Task: estimate the HSE06@PBE result for trigonal Se (P3₁21, #152).
Answer: theoretical largest spacing between adjacent energy levels near the Fermi level 1.011 eV and theoretical E_gap (HOMO-LUMO) 1.011 eV
Experimentally, it has a band gap of 1.74 eV.

Q: What does GGA-PBEsol give for N_O (4-fold site) in monoclinic AgCu₇O₄ (silver copper oxide) (P2/m, #10) (1 in 8)?
A: The theoretical largest spacing between adjacent energy levels near the Fermi level is 0.516 eV and the theoretical E_gap (HOMO-LUMO) is 0.000 eV.

Task: estimate the HSE result for ScAlO3 (R3c).
Answer: theoretical largest spacing between adjacent energy levels near the Fermi level 6.741 eV and theoretical E_gap (HOMO-LUMO) 6.741 eV

Q: What does HSEsol give for trigonal TiSiC₂ (P3m1, #156)?
A: The theoretical largest spacing between adjacent energy levels near the Fermi level is 1.454 eV and the theoretical E_gap (HOMO-LUMO) is 1.454 eV.